Computed values

Formula & Space group & Method & Calculated band gap [eV] & measured \\
\hline
Ti$_3$Fe$_2$Sn$_3$ & No. 189 & r2SCAN & 0.00 & - \\
As & P-3m1 & HSE06 & 0.00 & As (grey amorphous): band gap 1.2 eV (300 K) \\
K$_2$U$_3$SnS$_8$ & No. 160 & r2SCAN+rVV10 & 0.38 & - \\
Tl$_3$Ba$_2$NpS$_6$ & No. 12 & HSE06 & 1.44 & - \\
KTl$_2$MgF$_5$ & No. 71 & HSE06 & 4.42 & - \\
Lu$_2$TiO$_5$ & No. 62 & HSE06 & 4.85 & - \\
MgPuO$_4$ & No. 14 & HSE06 & 2.20 & - \\
MgTi$_4$N$_2$S & No. 187 & HSE06 & 0.00 & - \\
C$_9$H$_{12}$OS$_5$ & No. 2 & HSE06 & 2.96 & - \\
Cs$_2$NaCoO$_4$ & No. 11 & r2SCAN+U & 1.55 & - \\
FeOTe & No. 65 & HSE06 & 0.00 & - \\
NaSr$_3$UO$_6$ & No. 167 & HSE06 & 4.05 & - \\
Yb(OH)$_2$Cl & No. 62 & HSE06 & 4.01 & - \\
AuCl3 & P21/c & HSE06 & 2.35 & - \\
CuGe$_3$Se$_4$ & No. 31 & HSE06 & 0.00 & - \\
Ca3Al2O6 & I4/mmm & HSE06 & 4.21 & - \\
Sr$_6$Bi$_3$O & No. 36 & HSE06 & 0.00 & - \\
C$_{11}$H$_{12}$O$_4$ & No. 9 & HSE06 & 4.60 & - \\
LuCuZrS4 & Imma & r2SCAN & 0.08 & - \\
Zn2SnS4 & I-42m & HSE06 & 2.82 & - \\
Ca$_2$TiO(PO$_4$)$_2$ & No. 9 & r2SCAN & 3.35 & - \\
HfTiNi4 & F-43m & r2SCAN & 0.00 & - \\
C$_{22}$H$_{18}$ & No. 2 & HSE06 & 4.51 & - \\
Rb$_2$TiSe$_3$ & No. 63 & HSE06 & 1.66 & - \\
C12H14CoF2N2O8 & C2/m & HSE06 & 3.79 & - \\
Ca$_2$MnCrO$_6$ & No. 2 & HSE06 & 1.98 & - \\
Ba2CrNpS6 & C2/m & HSE06 & 0.86 & - \\
LaMg2Au4Zn & R-3m & r2SCAN & 0.00 & - \\
AsPS3 & Ima2 & HSE06 & 2.55 & - \\
LiAgAl$_2$Se$_4$ & No. 82 & HSE06 & 3.13 & - \\
Rb2NpF8 & I4/mmm & HSE06 & 3.26 & - \\
Y3Hf3TaN8 & R-3m & r2SCAN & 0.00 & - \\